Q: What does GGA-PBEsol give for Ta6NiPt3 (Amm2) (under biaxial strain of +1.5% in the (100) plane)?
A: The distance from platinum to the furthest atom in its first coordination sphere is 3.293 angstrom and the out-of-plane strain ε⊥ for the (100) orientation is -1.254 %.